First-principles data

GGA-PBEsol gives an isolated Mn adatom on Pd(100) (remark: the same calculation in r2SCAN+rVV10 missed its lab check on metal adatoms) an adsorption energy referenced to the isolated gas-phase atom (negative if bound) of -4.552 eV.
r2SCAN+rVV10 predicts that a single Au adatom on Ir(111) under 1.5% of biaxial tension (remark: this method missed its lab check on metal adatoms; the program warned about an electronic state) has an adsorption energy referenced to the isolated gas-phase atom (negative if bound) of -3.511 eV.
GGA-PBEsol predicts that an isolated Co atom adsorbed on Ru(0001) covered by two pseudomorphic Rh overlayers (remark: the same calculation in r2SCAN+rVV10 missed its lab check on metal adatoms; the added element's arrangement is assumed) has an adsorption energy referenced to the isolated gas-phase atom (negative if bound) of -4.666 eV.
HSE06+D3(BJ)//r2SCAN+rVV10 predicts that a single Fe adatom on 1L-MoSe2 (remark: the same calculation in r2SCAN+rVV10 missed its lab check on metal adatoms) has an adsorption energy referenced to the isolated gas-phase atom (negative if bound) of -0.882 eV.
GGA-PBEsol gives an isolated Ru adatom on Cu(111) whose top layer contains Cr at a fraction of 1/4 (remark: the same calculation in r2SCAN+rVV10 missed its lab check on metal adatoms; the program warned about an electronic state; functionals disagree on its spin; the added element's arrangement is assumed) an adsorption energy referenced to the isolated gas-phase atom (negative if bound) of -5.619 eV.
GGA-PBEsol predicts that a single Rh adatom on Nb(110) (remark: the same calculation in r2SCAN+rVV10 missed its lab check on metal adatoms) has an adsorption energy referenced to the isolated gas-phase atom (negative if bound) of -6.878 eV.
GGA-PBEsol predicts that a single Cu adatom on monolayer 1T-HfSe2 (remark: the same calculation in r2SCAN+rVV10 missed its lab check on metal adatoms) has an adsorption energy referenced to the isolated gas-phase atom (negative if bound) of -3.264 eV.
r2SCAN+rVV10 predicts that a lone Al ad-atom directly on MgO(100), with no layer in between (remark: this method missed its lab check on metal adatoms) has an adsorption energy referenced to the isolated gas-phase atom (negative if bound) of -1.474 eV.
rev-vdW-DF2 gives a single F adatom on bare wurtzite ZnO(10-10) (remark: not checked against measurements) an adsorption energy referenced to the isolated gas-phase atom (negative if bound) of -3.060 eV.
r2SCAN+rVV10 gives an isolated F adatom on V(110) (remark: not checked against measurements; the slab's magnetism may be an artefact) an adsorption energy referenced to the isolated gas-phase atom (negative if bound) of -5.986 eV.
GGA-PBEsol gives a single Pb adatom on Si(111), with one Cl on each top Si atom (remark: the same calculation in r2SCAN+rVV10 missed its lab check on metal adatoms) an adsorption energy referenced to the isolated gas-phase atom (negative if bound) of -1.392 eV.
RPBE gives an isolated Hf adatom on Ag(100) (remark: the same calculation in r2SCAN+rVV10 missed its lab check on metal adatoms) an adsorption energy referenced to the isolated gas-phase atom (negative if bound) of -2.835 eV.
r2SCAN+rVV10 gives an isolated Os adatom on Ta(110) (remark: this method missed its lab check on metal adatoms) an adsorption energy referenced to the isolated gas-phase atom (negative if bound) of -8.317 eV.
GGA-PBEsol predicts that an isolated Y adatom on Mo(110) (remark: the same calculation in r2SCAN+rVV10 missed its lab check on metal adatoms) has an adsorption energy referenced to the isolated gas-phase atom (negative if bound) of -5.400 eV.
GGA-PBEsol gives a lone Nb ad-atom directly on AlN(10-10), with no layer in between (remark: the same calculation in r2SCAN+rVV10 missed its lab check on metal adatoms; functionals disagree on its spin) an adsorption energy referenced to the isolated gas-phase atom (negative if bound) of -4.386 eV.